Calculated properties

Formula & Symmetry & Functional & Remark & Net moment [μB per atom] \\
\hline
ThTe$_2$I$_2$ & P$\bar{1}$ & r2SCAN+rVV10 & - & 0.00 \\
Y$_2$C$_3$Sb & Cm & r2SCAN+rVV10 & - & 0.00 \\
Cu$_2$Bi$_2$O$_5$ & Pcc2 & r2SCAN+rVV10 & - & 0.00 \\
MoGaCuO$_5$ & Pca2$_1$ & r2SCAN+rVV10 & - & 0.00 \\
AgBi2GaO5 & Pc & r2SCAN+rVV10 & - & 0.00 \\
NiY$_2$S$_5$ & P2$_1$/m & r2SCAN+rVV10 & - & 0.00 \\
V3Rh2 & I4/mmm & r2SCAN & - & 0.00 \\
MoCrYN$_4$ & P$\bar{1}$ & r2SCAN & - & 0.00 \\
ordered Sn$_{0.5}$Ge$_{0.5}$O$_2$ & I4$_1$/a & r2SCAN & - & 0.00 \\
Rh5AuC4 & P-1 & r2SCAN & the magnetic order is undecided & 0.06 \\
ordered In$_{0.5}$Ga$_{0.5}$Sb$_2$ & Cm & r2SCAN+rVV10 & - & 0.00 \\
In$_2$O & I4$_1$/acd & r2SCAN & - & 0.00 \\
MnBeO$_3$ & R$\bar{3}$ & r2SCAN+U & - & 0.00 \\
ScPd4Al3 & R-3m & r2SCAN & - & 0.00 \\
Rh$_4$FeCuO$_8$ & F$\bar{4}$3m & r2SCAN+U & - & 0.36 \\
MoO$_2$ & Fm$\bar{3}$m & r2SCAN+U & - & 0.67 \\
CaGa2BiAs & P21/m & r2SCAN+rVV10 & - & 0.00 \\
TcGaLaO$_5$ & Pbam & r2SCAN & - & 0.00 \\
ZrC$_2$O$_6$ & P$\bar{1}$ & r2SCAN+rVV10 & - & 0.00 \\
InSiPS$_2$ & P2$_1$2$_1$2 & r2SCAN+rVV10 & - & 0.00 \\
MoSeF7 & P1 & r2SCAN+U+rVV10 & - & 0.00 \\
Pt$_3$P$_4$ & R$\bar{3}$m & r2SCAN+rVV10 & - & 0.00 \\
TaAg$_2$SbO$_6$ & C2/m & r2SCAN+rVV10 & - & 0.00 \\
IrBe$_2$O$_4$ & I$\bar{4}$2d & r2SCAN & - & 0.00 \\